DFT results

| Compound | Symmetry | System | experimental value | Functional | Remark | Result |
|---|---|---|---|---|---|---|
| Pt1 S1 Se3 Ti1 | P3m1 | - | - | LDA | - | density of states within about 0.2 eV of the Fermi energy 0.322 states/eV per atom |
| As1 B2 N1 | P-6m2 | - | - | optB88-vdW | - | heat of formation 0.61 eV/atom |
| In3GaN4 | P-43m | +1.2% biaxial strain in the (110) plane | - | PBEsol | - | calculated VBM–CBM gap 0.00 eV |
| Zr2PtS3Se3 | - | sheet | - | PBE | - | IP 5.62 eV |
| Li1 Nb1 O2 | P-3m1 | - | - | PBEsol | - | heat of formation -2.03 eV/atom |
| Ge1 Pb1 Si14 | P-42m | +1.6% uniaxial deformation along [001], cell otherwise fixed | - | HSE06 | - | calculated VBM–CBM gap 0.58 eV |
| C1 Cr1 P1 | R-3m | - | - | vdW-DF-cx | - | heat of formation 0.43 eV/atom |
| wurtzite CuI | P6_3mc | uniaxially strained by +1.6% along [0001] | unstrained CuI (F-43m): band gap = 3.0 eV (approximate) | GLLB-SC | - | calculated VBM–CBM gap 2.51 eV |
| Ag1 Ta1 | P4/nmm | - | - | PBEsol | - | density of states within about 0.2 eV of the Fermi energy 0.823 states/eV per atom; mean Fermi speed 4.003 10⁵ m/s |
| Hf1 N2 Zr1 | P-6m2 | +3% equibiaxial strain in (11-20), other strain components zero | - | PBE | doubtful | mean Fermi speed 4.474 10⁵ m/s; E(ε) − E(0) 38.08 meV per atom |
| O6 Sn2 Ti1 Zr1 | Pmm2 | - | - | HSE06 | - | calculated lowest direct band-gap energy E_dir 2.683 eV |
| Li2 O4 Si1 Sr1 | P3_121 | under +3.38% shear between [11-20] and [1-100] | - | PBEsol | - | average nearest-neighbor distance 1.831 Å; shortest bond length from O to its first coordination sphere 1.646 Å; largest O–ligand distance in the first coordination shell 1.658 Å |
| rocksalt TiN | Fm-3m | uniaxially strained by +3% along [001] | - | PBE | - | frequency of the lowest Γ-point optical mode (negative values denote imaginary frequencies) 417.6 1/cm |
| SiGe | P21/m | +2% biaxial strain in the (001) plane | - | MACE-MPA-0 (machine-learned potential) | - | E(ε) − E(0) 8.576 meV per atom; mean in-plane normal stress in the tension-positive convention 3.063 GPa |
| Nb4 S5 Se3 | P3m1 | biaxially strained by +2% in the (0001) plane | - | rev-vdW-DF2 | - | E(ε) − E(0) 10.96 meV per atom; mean in-plane normal stress in the tension-positive convention 4.024 GPa |
| Re1 S4 Sn1 | P-6m2 | - | - | rVV10 | doubtful: the cell is unstable against strain in DFT | elastic constant C11 142.6 GPa; elastic constant C12 86.66 GPa; elastic constant C13 12.67 GPa; elastic constant C33 51.79 GPa; elastic constant C44 -24.07 GPa |